Calculated properties

Q: What does r²SCAN with semicore states give for an O atom (bonded to 2 In, 1 Ga and 1 Zn at 1.91 to 2.16 Å) in underdense amorphous InGaZnO4 of density 5.24 g/cm³ (defect-free, quenched sample 6) (remark: such values missed their lab check; a learned potential made the glass)?
A: The quadrupole coupling C_Q of ¹⁷O is -2.09 MHz.

Task: estimate the r²SCAN+rVV10 result for the reaction HfCp(NMe2)3 → C11H22HfN3* + H* (by C-H scission; HfCp(NMe2)3 = (cyclopentadienyl)tris(dimethylamido)hafnium) at a full inhibitor layer of hexanethiol (bound by HexSH → C6H13S* + ½ H2; 6.1 per nm²), less one molecule per cell, on W (110), bare (1.48 nm² cell) (remark: not checked against measurements; from a constrained structure, not a true saddle; the inhibitors move aside, over an unknown barrier; the reference layer relaxed to a lower form).
Answer: transition-state energy (relative to the separated reactants) 4.88 eV, activation barrier (from the adsorbed state) 5.66 eV and shift of the transition-state energy by the inhibitor (inhibited less uninhibited surface, each at its best site) 8.10 eV

Q: What does r²SCAN give for a defect pair of interstitial F and a substitutional Te atom in silicon (in its lowest form at each charge) (remark: unreliable, as a carrier is only weakly bound)?
A: The lowest principal value of the elastic dipole (positive if it expands the crystal) (charge 0) is 9.7 eV, the middle principal value of the elastic dipole (positive if it expands the crystal) (charge 0) is 13.6 eV and the highest principal value of the elastic dipole (positive if it expands the crystal) (charge 0) is 13.6 eV.

Q: What does r²SCAN+rVV10 give for the reaction O-H* + MoCl5 → O-MoCl4* + HCl at a full inhibitor layer of trimethoxy(propyl)silane (bound by Si(nPr)(OMe)3 + H* → SiC5H13O2* + CH4O; 2.8 per nm²), less one molecule per cell, on a-SiO2 with an OH site density of 4.1 sites/nm² (1.45 nm² cell) (remark: one patch of a glass that a learned potential made; the slab has a lower form)?
A: The Bader charge of the reacting Mo atom at the transition state is 2.21 e and the Bader charge of the reacting Cl atom at the transition state is -0.48 e.